Relaxed structures from a DFT study of an In vacancy near the interface of Al2O3 on In-terminated InP(001)

They can include metastable forms and reference structures, such as a clean host or a free molecule. Learned potentials proposed many of the starting structures, and made any amorphous part.

A periodic cell (Al116H4In111O196P96, charge +1), relaxed in HSE06:
523
Lattice="11.8136 11.8136 0 -11.8136 11.8136 0 0.3338 0.4991 31.6408" pbc="T T T"
In -5.393 5.705 0.016
In -5.394 17.517 0.014
O -3.952 10.824 0.098
O 7.859 10.828 0.096
In -11.318 11.951 0.068
In 0.496 11.955 0.069
In -2.841 3.07 0.161
In 2.733 3.323 0.232
In -0.315 6.304 0.17
In -2.838 14.883 0.165
In 2.732 15.14 0.236
In -0.313 18.112 0.17
In -5.745 11.844 0.436
In 6.065 11.848 0.431
In -2.906 9.22 0.885
In 8.905 9.22 0.874
In -8.896 9.099 0.976
In 2.918 9.105 0.974
P 4.514 4.734 1.573
P 4.511 16.554 1.576
P -1.527 4.651 1.705
P -4.397 13.579 1.714
P 7.413 13.584 1.71
P -1.521 16.462 1.71
P 1.538 1.707 1.818
P 1.363 7.421 1.848
P -4.502 7.476 1.775
P 7.317 7.474 1.773
P 1.533 13.528 1.825
P 1.363 19.23 1.848
P -1.19 10.764 1.862
P 10.624 10.759 1.853
P -7.27 10.624 2.041
P 4.543 10.632 2.041
In 0.004 3.189 3.184
In 3.065 6.076 3.221
In -2.851 12.109 3.22
In 8.965 12.108 3.203
In 0.007 15.009 3.206
In -5.911 15.072 3.157
In 5.897 15.076 3.156
In 3.06 17.89 3.231
In -2.969 6.088 3.259
In 0.036 9.107 3.317
In -2.961 17.903 3.26
In 0.037 20.919 3.311
In -5.845 8.978 3.37
In 5.976 8.984 3.362
In -8.843 12.134 3.38
In 2.97 12.143 3.384
P -1.444 1.761 4.75
P -4.432 4.633 4.749
P 1.547 4.612 4.682
P -1.456 7.574 4.722
P -4.323 10.555 4.699
P 7.501 10.562 4.69
P -7.277 13.574 4.747
P -4.421 16.443 4.746
P 1.547 16.439 4.709
P -1.447 19.39 4.726
P -7.392 7.577 4.804
P 4.431 7.577 4.789
P -10.265 10.549 4.792
P 1.547 10.557 4.794
P -1.448 13.58 4.767
P 4.533 13.587 4.754
In 0.029 0.236 6.192
In -2.93 3.189 6.226
In 3.006 3.178 6.209
In -5.871 6.111 6.243
In 0.075 6.11 6.156
In 5.961 6.118 6.228
In -2.896 9.07 6.21
In 8.932 9.084 6.205
In -5.826 12.023 6.184
In 6 12.034 6.173
In 0.025 12.051 6.206
In 3.012 15.003 6.235
In 0.076 17.943 6.189
In -8.822 9.089 6.285
In 3.008 9.096 6.263
In -2.928 15.013 6.251
P 1.534 1.687 7.678
P 4.488 4.634 7.693
P -1.411 4.657 7.67
P -4.382 7.603 7.7
P 1.517 7.586 7.68
P 7.446 7.617 7.685
P -1.43 10.543 7.692
P -7.318 10.575 7.71
P 4.52 10.577 7.686
P 10.398 10.558 7.694
P -4.377 13.486 7.711
P 1.524 13.515 7.686
P 7.441 13.502 7.708
P -1.413 16.492 7.698
P 4.487 16.458 7.742
P 1.506 19.423 7.74
In 0.056 3.165 9.135
In 3.03 6.133 9.127
In 3.01 12.039 9.143
In -2.881 6.124 9.151
In 0.035 9.05 9.155
In -5.863 9.074 9.176
In 5.981 9.092 9.164
In -8.826 12.034 9.18
In -2.901 12.005 9.181
In 8.918 12.019 9.167
In -5.854 14.975 9.169
In 0.044 14.984 9.165
In 5.983 14.978 9.204
In 2.996 17.933 9.188
In -2.867 17.991 9.173
In 0.03 20.914 9.217
P -1.391 1.675 10.637
P 1.543 4.66 10.591
P 4.514 7.577 10.619
P 1.517 10.541 10.596
P -1.407 13.476 10.642
P 4.47 13.508 10.644
P -4.339 16.465 10.603
P -4.302 4.642 10.678
P -1.415 7.563 10.673
P -4.38 10.522 10.667
P -10.328 10.609 10.716
P 7.453 10.553 10.662
P -7.338 13.498 10.659
P 1.501 16.475 10.659
P 4.489 19.395 10.665
P -1.436 19.459 10.731
In 2.995 9.055 12.023
In 3.028 3.234 12.065
In 0.125 6.112 12.112
In 6.048 6.143 12.088
In -2.918 9.023 12.134
In -5.836 12.033 12.125
In 0.05 11.971 12.123
In 5.976 12.051 12.101
In 8.986 14.937 12.14
In -2.876 14.987 12.08
In 2.97 14.974 12.1
In 6.003 17.925 12.128
In 2.956 20.857 12.086
In 8.908 9.147 12.223
In 11.785 12.045 12.243
In 0.037 17.928 12.169
P 4.564 4.633 13.531
P -7.38 10.526 13.519
P 4.482 10.486 13.474
P 1.541 7.631 13.593
P -1.485 10.518 13.599
P -4.341 13.53 13.557
P 1.513 13.485 13.569
P 7.434 13.549 13.567
P -1.404 16.393 13.627
P 4.489 16.441 13.552
P 1.455 1.917 13.653
P -1.147 4.489 13.696
P -4.303 7.502 13.676
P 7.487 7.562 13.662
P 1.49 19.447 13.655
P 10.257 10.686 13.806
In 3.075 6.107 14.924
In 3.04 11.969 14.92
P 0.113 3.125 15.011
In -5.85 9.107 15.02
In 5.912 9.061 15.009
In -8.832 12.026 14.983
In -5.823 14.968 15.049
In 3.047 17.924 15.001
In -0.067 8.995 15.062
In -2.859 12.117 15.094
In -0.065 14.79 15.132
In 5.951 14.997 15.061
In -2.882 17.811 15.133
In -0.123 20.827 15.119
In -2.839 5.906 15.159
In 8.792 12.305 15.353
P 1.57 4.404 16.195
P 1.409 10.622 16.372
P -7.11 13.213 16.414
P 4.691 13.202 16.407
P 1.667 16.271 16.378
P 1.36 22.492 16.434
P 4.529 7.486 16.525
P 7.216 10.632 16.488
P -4.502 10.711 16.461
P 4.58 19.344 16.521
P -4.354 16.326 16.641
P -1.344 7.371 16.659
P -1.286 13.236 16.716
P 7.519 16.254 16.672
P -1.346 19.18 16.709
In 2.844 8.973 17.581
In 8.81 9.048 17.591
In -2.964 9.082 17.581
In 8.956 14.084 17.599
In -8.753 14.582 17.62
In 2.87 20.808 17.578
In 3.092 14.601 17.651
In -5.41 6.354 17.949
In 0.421 5.841 17.982
In -5.468 18.179 17.962
In -2.864 14.662 18.076
In 0.538 17.673 18.07
H -1.553 3.077 18.419
O 1.353 7.676 18.369
In 6.031 12.056 18.44
O 1.373 19.56 18.397
In -5.716 12.107 18.451
O -4.496 8.063 18.612
O 7.274 8.051 18.634
In 1.004 11.739 18.632
O 1.516 1.931 18.78
In -10.659 11.685 18.768
O 1.546 13.747 18.818
O 7.757 13.085 19.099
O -4.042 13.191 19.141
O -7.444 15.136 19.116
O 4.417 15.121 19.14
O -9.069 10.322 19.234
O 2.644 10.323 19.206
H -2.193 15.803 19.199
O -3.222 10.217 19.379
O 8.587 10.183 19.398
O 3.391 6.012 19.637
O -7.466 12.511 19.746
O 4.322 12.491 19.746
O 3.381 17.81 19.66
O 0.611 4.641 19.763
O -6.168 10.239 19.817
O 5.579 10.198 19.82
O 0.639 16.451 19.837
Al 0.839 8.323 19.886
Al -4.687 9.264 19.917
Al 7.088 9.263 19.927
Al 0.843 20.135 19.929
Al 4.564 4.811 19.977
O -0.642 9.247 19.954
Al 4.576 16.621 19.981
O -5.751 17.59 19.97
O 6.064 17.609 19.956
O -0.628 21.065 19.992
Al 1.065 2.932 20.165
Al 1.089 14.738 20.201
Al 3.95 10.846 20.31
Al -7.783 10.866 20.345
O -0.216 11.676 20.276
O -0.204 23.494 20.279
Al -1.776 10.695 20.358
Al 10.037 10.682 20.369
Al 4.371 14.043 20.73
Al -7.457 14.058 20.735
O -0.073 7.065 20.805
O -0.059 18.877 20.839
Al -3.88 13.245 20.948
Al 7.943 13.231 20.899
O -0.418 2.481 20.978
O 2.239 8.334 20.997
O -0.42 14.289 20.984
O 2.254 20.151 21.017
Al 3.076 6.807 21.116
O -5.589 14.012 21.11
O 6.238 13.99 21.084
Al 3.087 18.619 21.135
O 2.525 2.953 21.177
O 2.554 14.768 21.204
Al 0.407 5.495 21.316
O -2.308 12.294 21.32
O 9.521 12.291 21.304
O -4.703 8.225 21.393
O 7.102 8.227 21.408
Al 0.418 17.307 21.371
Al -5.644 6.69 21.522
Al 6.161 6.69 21.526
Al -1.021 8.419 21.623
O 8.514 14.893 21.615
O -7.124 15.816 21.563
O 4.727 15.818 21.57
O -2.358 9.662 21.716
O 9.462 9.67 21.742
O -3.312 14.89 21.679
Al -1.016 20.235 21.653
Al -0.467 12.633 21.858
Al 11.347 12.642 21.865
O 2.061 5.628 22.043
O -8.632 10.651 21.975
O 3.149 10.654 21.962
Al -1.588 3.261 22.089
O 4.505 6.91 22.126
O -4.547 11.966 22.124
O 7.286 11.954 22.103
Al -1.585 15.077 22.101
Al -5.129 15.487 22.115
Al 6.683 15.48 22.083
O 2.081 17.455 22.088
O 4.52 18.73 22.133
O -0.952 4.916 22.315
O -7.577 12.988 22.328
O 4.253 12.982 22.327
O -0.953 16.73 22.35
Al 2.103 9.272 22.547
O 6.896 17.244 22.537
Al 3.009 4.079 22.556
O 0.28 9.126 22.644
O -10.587 12.725 22.571
O 1.221 12.73 22.569
Al 3.029 15.889 22.574
O -4.939 17.249 22.557
Al 2.123 21.088 22.561
O -2.08 7.416 22.658
Al -3.478 8.608 22.739
Al 8.329 8.612 22.75
O -2.083 19.233 22.673
O 0.296 20.942 22.661
Al -5.897 12.893 22.803
Al 5.937 12.88 22.782
Al -2.908 11.499 23.006
Al 8.91 11.491 22.997
Al -8.982 12.125 23.018
Al 2.833 12.136 22.999
O -1.022 11.497 23.261
O 10.798 11.499 23.262
O -0.873 2.3 23.403
O -0.876 14.114 23.414
O 6.484 14.484 23.529
Al -1.623 6.018 23.613
O -5.355 14.49 23.557
Al -1.636 17.837 23.638
O 1.558 3.745 23.742
O 2.804 8.091 23.713
O 1.559 15.558 23.747
O 2.817 19.912 23.729
O 4.083 4.757 23.846
O -3.38 10.003 23.917
O 8.432 10.009 23.927
O 4.096 16.57 23.853
Al 1.018 2.053 23.963
Al 3.76 6.567 23.96
Al -0.064 10.264 23.996
Al 1.013 13.866 23.963
Al 3.756 18.377 23.966
Al -0.054 22.087 24.004
O -4.305 7.711 24.063
O 7.51 7.719 24.077
O -3.047 12.937 24.135
O 8.776 12.936 24.121
Al -4.617 6.001 24.234
O 1.76 10.339 24.204
O 1.778 22.167 24.207
Al -4.647 17.83 24.257
O -2.927 5.191 24.425
O -2.946 17.018 24.445
O -9.057 13.062 24.547
O 2.757 13.064 24.538
O -0.161 6.363 24.564
O -5.722 12.253 24.576
O 6.106 12.253 24.563
O -0.161 18.181 24.572
Al -4.542 13.555 24.79
Al 7.281 13.557 24.773
Al 1.123 5.115 24.859
O 5.237 6.834 24.875
Al 1.121 16.927 24.861
O 5.228 18.637 24.889
Al -1.584 13.454 25.082
Al 10.231 13.451 25.077
Al 2.35 8.956 25.198
Al 2.359 20.778 25.209
Al -3.712 8.963 25.338
Al 8.102 8.969 25.346
O 0.206 1.446 25.402
O 2.557 5.967 25.366
O -0.863 9.575 25.402
O 0.204 13.262 25.407
Al -6.848 16.406 25.379
Al 4.978 16.432 25.387
O -5.1 16.579 25.417
O 6.73 16.583 25.408
O 2.557 17.776 25.369
O -0.855 21.394 25.405
O -5.514 9.578 25.623
O 6.299 9.585 25.63
O -2.426 7.603 25.763
O -2.419 19.424 25.768
Al -3.352 4.134 25.896
Al -0.508 7.778 25.865
Al -3.362 15.95 25.903
Al -0.503 19.596 25.87
O -1.655 3.33 25.955
O -1.662 15.145 25.96
Al -6.454 8.161 26.069
Al 5.359 8.166 26.066
Al -5.784 11.264 26.06
Al 6.032 11.274 26.05
Al -8.166 13.237 26.073
Al 3.649 13.248 26.064
O -7.265 14.811 26.123
O 4.552 14.824 26.121
O -4.047 14.318 26.235
O 7.773 14.316 26.222
O 1.197 8.32 26.342
O 3.674 8.757 26.316
O 1.202 20.139 26.346
O 3.68 20.574 26.329
O 0.99 4.3 26.438
O 0.987 16.114 26.441
O -2.132 12.291 26.479
O 9.683 12.291 26.475
O -7.288 11.844 26.747
O 4.53 11.857 26.736
O -3.259 9.735 26.92
O 8.557 9.738 26.926
Al -1.587 10.535 26.884
Al 10.229 10.537 26.886
Al 0.704 0.998 26.994
O 4.449 5.347 27.011
Al 0.705 12.81 26.995
O 4.451 17.167 27.021
Al 2.573 5.104 27.137
Al 2.573 16.917 27.137
Al -0.451 3.608 27.231
O -0.755 6.55 27.189
Al -2.521 6.655 27.243
O 6.537 7.464 27.248
O 0.204 11.195 27.232
Al -0.453 15.419 27.233
O -0.754 18.365 27.193
Al -2.519 18.47 27.244
O 0.205 23.011 27.233
O -5.277 7.465 27.255
O -9.47 13.27 27.308
O 2.345 13.274 27.302
O -3.197 5.056 27.434
O -4.923 12.103 27.409
O 6.891 12.105 27.406
O -3.201 16.873 27.439
Al -3.43 13.115 27.585
Al 8.385 13.114 27.578
Al 2.56 8.112 27.716
Al 2.562 19.925 27.724
Al -7.046 15.481 27.881
Al 4.767 15.484 27.881
O -0.323 2.015 28.037
O -0.321 13.827 28.039
O 1.896 6.452 28.092
O 1.896 18.265 28.092
Al 5.522 6.339 28.262
Al -4.164 8.866 28.278
Al 7.654 8.867 28.283
Al 5.521 18.155 28.27
O 3.027 3.813 28.359
O -1.017 9.435 28.414
O 3.026 15.627 28.359
O -1.013 21.247 28.415
Al 0.246 6.152 28.549
O 4.135 7.586 28.496
Al -6.46 12.205 28.538
Al 5.355 12.211 28.532
O 4.132 19.398 28.509
O -6.971 13.915 28.617
O 4.842 13.919 28.618
O -5.687 16.452 28.624
O 6.128 16.454 28.626
Al 0.247 17.962 28.55
O -2.988 7.478 28.674
O -5.711 9.689 28.677
O 6.108 9.685 28.683
O -3.274 14.506 28.742
O 8.538 14.506 28.735
O -2.987 19.293 28.676
O -0.162 4.448 28.809
O 1.975 9.554 28.824
Al 0.381 10.392 28.765
O -0.164 16.259 28.81
O 1.976 21.368 28.828
Al 0.383 22.207 28.766
Al -8.788 13.761 28.937
Al 3.026 13.761 28.933
Al -3.964 16.076 28.909
Al 7.851 16.076 28.906
O -2.635 12.141 29.033
O 9.179 12.141 29.029
O -8.151 11.97 29.335
O 3.664 11.968 29.326
Al -1.191 13.06 29.414
Al 10.622 13.061 29.413
Al -6.667 8.562 29.573
Al 5.145 8.558 29.57
Al -1.804 8.409 29.679
Al -1.798 20.22 29.679
O -0.347 7.12 29.812
O -3.327 9.554 29.771
O 8.493 9.556 29.776
O -0.344 18.931 29.813
O -5.759 7.08 29.95
O 6.05 7.074 29.946
Al 3 10.522 29.948
O -0.05 11.735 29.894
O -0.051 23.55 29.893
Al -8.814 10.522 29.953
Al -3.808 11.214 29.979
Al 8.005 11.215 29.976
O -5.393 12.063 30.023
O 6.42 12.065 30.018
O 1.702 2.168 30.139
O 1.705 13.98 30.139
Al 0.537 3.51 30.172
Al 0.539 15.321 30.172
O -3.734 4.825 30.624
O -3.733 16.637 30.628
O -0.943 2.513 30.717
O -7.68 9.382 30.701
O 4.129 9.378 30.698
O -0.94 14.324 30.72
H -7.574 14.874 30.837
H 4.241 14.874 30.846
O 1.255 4.746 31.204
O 1.256 16.559 31.202
O -1.446 8.44 31.434
O -9.723 10.847 31.414
O 2.094 10.853 31.411
O -1.442 20.25 31.434
